First-principles data

When the (100) surface of Ag2CuIn4 in C2/m (11.9 Å film) is calculated with hybrid DFT (HSE06) (remark: doubtful), the E_vac − E_F is 3.83 eV. We ran WC on a thin (100)-oriented layer of Ta₄Cr (parent-cubic {210} orientation, thickness of about 7 Å, with replacement of the outermost tantalum by hafnium) and found that its E_vac − E_F is 3.69 eV. When the (010) face of VNiGe in #62 (7.2 Å thick) is calculated with hybrid DFT (HSE06) (remark: doubtful), the E_vac − E_F is 4.57 eV. We ran vdW-DF2 on the (11-20) face of Co₃PtCu₃ in #160 (5.1 Å thick) and found that its E_vac − E_F is 4.94 eV. When the (001) face of YbNi₄As₂ in #136 (3.7 Å thick) is calculated with DFT (PBEsol), the E_vac − E_F is 4.19 eV. When the (110) face of MgZrPdCu in #216 (13.6 Å thick) is calculated with r²SCAN+SOC, the E_vac − E_F is 3.78 eV. We ran hybrid DFT (HSE06) on the (100) face of Au₄GaSnSb₂ in #139 (11.2 Å thick) and found that its E_vac − E_F is 4.53 eV. We ran hybrid DFT (HSE06) on the (11-20) face of HfTiN in #156 (12.4 Å thick) and found that its E_vac − E_F is 3.03 eV. We ran DFT (PBEsol) on the (10-11) face of YGa₃ in #166 (10.4 Å thick) and found that its E_vac − E_F is 3.66 eV. We ran DFT (PBEsol) on the (10-10) surface of kotulskite (PdTe) in P63/mmc (7.2 Å film) and found that its E_vac − E_F is 4.76 eV. When the (101) face of Ti₂VIr₃ in #123 (11.0 Å thick) is calculated with DFT (PBEsol), the E_vac − E_F is 3.88 eV. We ran hybrid DFT (HSE06) on the (101) face of Mg₄FeRh₅ in #123 (12.0 Å thick) and found that its E_vac − E_F is 3.69 eV. When the (11-20) face of SrPdP in #194 (8.2 Å thick) is calculated with r²SCAN+SOC, the E_vac − E_F is 3.53 eV. We ran hybrid DFT (HSE06) on the (11-20) surface of TaVN in P3m1 (6.0 Å film) and found that its E_vac − E_F is 3.53 eV. When an ultrathin sheet of Al₂Se₃ in #156 (3-layer-thick film) is calculated with r²SCAN+rVV10 (remark: doubtful), the E_vac − E_F is 6.83 eV. We ran hybrid DFT (HSE06) on the (101) face of Cu₂PSe₄ in #121 (9.7 Å thick) and found that its E_vac − E_F is 5.83 eV. When the (100) face of SrCoSi in #129 (3.9 Å thick) is calculated with r²SCAN+rVV10, the E_vac − E_F is 3.82 eV. We ran DFT (r2SCAN) on a (100) film of BaAgCuSb2 (about 7 Å thick (on the ordered crystal's own axes), with Au for the outermost Cu) and found that its E_vac − E_F is 3.98 eV. We ran DFT (PBEsol) on a (110) film of TaNbSi (about 9 Å thick ({112} on the underlying tetragonal axes)) and found that its E_vac − E_F is 4.02 eV. We ran vdW-DF-C09 on the (101) face of Ti₂Ru₃Ga in #123 (11.5 Å thick) and found that its E_vac − E_F is 3.43 eV. We ran DFT (r2SCAN) on the (010) face of AgGa₂Al₃ in #12 (4.3 Å thick) and found that its E_vac − E_F is 4.44 eV. When the (100) face of TaPd in #129 (9.8 Å thick) is calculated with DFT (r2SCAN), the E_vac − E_F is 4.02 eV. When the (101) face of Ti₂IrGe₂ in #128 (9.6 Å thick) is calculated with DFT (r2SCAN), the E_vac − E_F is 4.59 eV. When the (11-20) face of BaAg₂ in #191 (9.6 Å thick) is calculated with DFT (PBEsol), the E_vac − E_F is 3.03 eV. We ran r²SCAN+D3(BJ)-ATM on the (010) face of VWAsP in #31 (17.1 Å thick) and found that its E_vac − E_F is 4.85 eV. We ran v2-sregTM on the (100) face of Sc₅GeS₅ in #12 (11.0 Å thick) and found that its E_vac − E_F is 3.72 eV. We ran HISS on the (110) face of PtAu₄Ag in #36 (8.4 Å thick) and found that its E_vac − E_F is 5.06 eV. When the (010) face of LaRhSi₂ in #11 (8.2 Å thick) is calculated with DFT (r2SCAN), the E_vac − E_F is 3.64 eV. We ran DFT (PBEsol) on the (110) face of Fe₅Pt₂Pd₂Ni in #99 (3.7 Å thick) and found that its E_vac − E_F is 4.93 eV. When the (100) face of Hf₂PdCu₂ in #127 (13.6 Å thick) is calculated with DFT (r2SCAN), the E_vac − E_F is 3.75 eV. When the (100) face of Y₂Pd₂In in #127 (3.8 Å thick) is calculated with DFT (r2SCAN), the E_vac − E_F is 3.22 eV. When the (010) face of Sc₂Pt₄AlSi in #38 (5.3 Å thick) is calculated with DFT (PBEsol), the E_vac − E_F is 4.15 eV.